Crystal; Space group; System; Method; Result
zinc-blende BP; F-43m; (110) surface, 11.2 Å film; PBE+D3(BJ); CBM depth below vacuum 5.33 eV
Zn2SeS; No. 115; -; rSCAN; volume per atom 21.0 Å3/atom